Calculated properties

At the r²SCAN-D4//ωB97X-D3(BJ) level, the gas-phase dissociative electron attachment e⁻ + c-C4F6 → C4F5⁻ (SMILES F[C]1C(F)=C(F)C1(F)F) + F (parent molecule: hexafluorocyclobutene) (remark: not checked against measurements) shows a thermochemical threshold energy at 0 K of 2.72 eV.